Simulation summary

DFT-PBEsol predicts that NiMnTiO4 in Imma has a magnetic moment per atom of 0.43 μB/atom. DFT-r2SCAN predicts that Na2Hg3O4 in C2/m has a magnetic moment per atom of 0.00 μB/atom. r²SCANh predicts that Cs2GeIF5 in R32 has a formation energy from the elements of -2.64 eV per atom. DFT-HSE06 predicts that Sr2PoBr2 in P-3m1 has a calculated energy band gap of 3.29 eV.